Q: What does r²SCAN+rVV10//rev-vdW-DF2 give for SiH<sub>2</sub>Cl<sub>2</sub>* dissociation into SiHCl<sub>2</sub>* and H* on Si-terminated Mo<sub>3</sub>Si(110) with 8.9 preadsorbed Cl atoms per nm² (1.35 nm² of surface per periodic cell) (remark: the same calculation in rev-vdW-DF2 missed its lab check on clean surfaces' barriers; it may split as it lands; the barrier may be too low, as DFT didn't follow the whole path)?
A: The forward activation barrier from the adsorbed reactant is 2.03 eV.

Q: What does r²SCAN+rVV10//rev-vdW-DF2 give for the reaction SiCl3N(CH3)2* → N(CH3)2* + SiCl3* on Si-terminated ZrSi2(021) (axes c < a < b) (remark: the same calculation in rev-vdW-DF2 missed its lab check; a lower path, on which other bonds change too, may exist; only an estimate, as no saddle converged)?
A: The forward activation barrier from the adsorbed reactant is 1.50 eV and the apparent activation energy relative to the gas-phase reactant is 0.80 eV.

Task: estimate the rev-vdW-DF2 result for the dissociation of adsorbed CH<sub>3</sub>CH(CH<sub>3</sub>)OH into adsorbed CH<sub>3</sub>CH(CH<sub>3</sub>)O and H on C<sub>6</sub>H<sub>6</sub>-precovered Mo(110) (1.7 C<sub>6</sub>H<sub>6</sub> per nm²) (1.75 nm² of surface per periodic cell) (remark: this method missed its lab check on clean surfaces' barriers).
Answer: forward activation barrier from the adsorbed reactant 0.17 eV

Q: What does optB88-vdW//rev-vdW-DF2 give for the SiH<sub>4</sub>* → SiH<sub>3</sub>* + H* step on Si-terminated CoSi<sub>2</sub>(111) at a CH<sub>2</sub>CHCH<sub>2</sub> precoverage of 6.3 nm⁻² (1.12 nm² of surface per periodic cell) (remark: the same calculation in rev-vdW-DF2 missed its lab check on clean surfaces' barriers; the surface itself rearranges; the barrier may be too high, as the path starts above the reactants' lowest state; the layer rearranges into a higher form than its reference, and a lower one may exist; the search may have missed a lower arrangement of the layer; the barrier may be too low, as DFT didn't follow the whole path)?
A: The forward activation barrier from the adsorbed reactant is 2.31 eV.